Computed values

Q: What does HSE06 give for a (110)-oriented Ti5Ru4Al surface (P4/mmm, No. 123) (film thickness 4.3 Å)?
A: The electronic density of states near the Fermi level (within about 0.2 eV) is 0.498 states/eV per atom.

Q: What does PBEsol give for a (10-10)-oriented BaTiBi3 surface (P63/mmc, No. 194) (film thickness 19.5 Å)?
A: The computed bandgap energy is 0.0 eV.

Task: estimate the PBEsol result for Mn4CoPt3 (Pmmm, No. 47).
Answer: unit-cell edge length a 3.249 Å, cell length b 4.119 Å, length of lattice vector c 8.215 Å, density 13.05 g/cm³, ⟨dNN⟩ 2.583 Å and average bond length from Co to its 14 closest atoms 2.765 Å

Task: estimate the LDA result for a (10-11)-oriented Sc2C surface (R-3m, No. 166) (film thickness 14.1 Å).
Answer: E_vac − EF 3.0 eV